Calculated properties

r2SCAN+rVV10 gives CsYZnSe3 (Cmcm) a theoretical band-gap energy of 2.55 eV. Experimentally, it has an optical gap of 2.29 eV (orthorhombic, (001) face).
r2SCAN predicts that Y8Sc24ON32 (P1) (no spin) has a theoretical band-gap energy of 0.22 eV.
HSE06 predicts that Ba4ZrAs4 (P-43n) has a theoretical band-gap energy of 1.71 eV.
HSE06 gives LiCuAl2Te4 (I-4) a theoretical band-gap energy of 2.63 eV.
HSE06 predicts that Tm3Ag3Sb4 (I-43d) (remark: 4f levels left out) has a theoretical band-gap energy of 0.97 eV.
G0W0 with spin-orbit coupling predicts that Sr2LuBiO6 (P2_1/c) has a theoretical band-gap energy of 3.75 eV.
r2SCAN predicts that Ti5Te8 (C2/m) has a theoretical band-gap energy of 0.00 eV.
HSE06 gives LiNbO3-type zinc metatitanate a theoretical band-gap energy of 4.57 eV. In experiments on ZnTiO3 (R-3), the band gap is 3.1 eV.
HSE06 gives Bi16O25 (I-42m) a theoretical band-gap energy of 0.55 eV.
r2SCAN gives TiGe (Fm-3m) a theoretical band-gap energy of 0.00 eV.
r2SCAN+rVV10 predicts that LiScSi2O6 clinopyroxene (C2/c) has a theoretical band-gap energy of 5.64 eV.
evGW0 predicts that Zn2SiSe4 (I-42m) has a theoretical band-gap energy of 3.72 eV.
HSE06 predicts that BaSn(AsO4)2 (C2/m) has a theoretical band-gap energy of 4.84 eV.
HSE06 predicts that InGaAl2O6 (C2/c) has a theoretical band-gap energy of 3.54 eV.
r2SCANh gives Ag7CuZn16Ga8S32 (I-42m) a theoretical band-gap energy of 2.55 eV.
HSE06 predicts that Rb2ZnGeTe4 (C2/c) has a theoretical band-gap energy of 1.25 eV.